Q: What does r²SCAN+rVV10 give for YCuSe2 in No. 156?
A: The formation enthalpy is -1.42 eV/atom.

Task: estimate the AMSET (r²SCAN's bands fitted to HSE06's, with spin-orbit coupling) result for Mg2GeO4 in No. 74 (temperature: 300, bands: hse06, carriers: electrons, doping: 19).
Answer: S (AMSET, n_e = 10¹⁹ cm⁻³, T = 300 K) -140 μV/K, maximum n-type power factor at 300 K (AMSET) 3.6 μW/(cm K²) and ZT at optimal n-type doping (T = 300 K, assumed κ_L) 0.10

Task: estimate the an independent-particle absorption spectrum (r²SCAN+rVV10, shifted to HSE06's gap) result for CsGeI3 in R3m.
Answer: theoretical maximum solar cell efficiency for a film 100 nm thick 20.1 %, birefringence (λ = 589 nm) 0.087, real refractive index (589 nm) 3.18 and calculated blueshift of the optical absorption onset from the electronic band gap 0.11 eV

Q: What does r²SCAN+rVV10 give for AgCdScI6 in No. 149?
A: The theoretical density is 5.48 g/cm^3, the energy relative to the most stable decomposition products is 76 meV/atom and the cohesion energy is 2.80 eV/atom.